Q: What does DFT (r2SCAN) give for interstitial F in monoclinic Dy2O3 (space group C2/m) (remark: 4f moments left out)?
A: The effective volume of one added fluorine atom is 5.5 Å³ and the Δμ_tot of the cell upon incorporation of a single F atom is 1 Bohr magnetons.

Q: What does DFT (r2SCAN) give for calcite-type GaBO3 (space group R-3c)?
A: The ion-clamped dielectric constant (r²SCAN) is 3.46.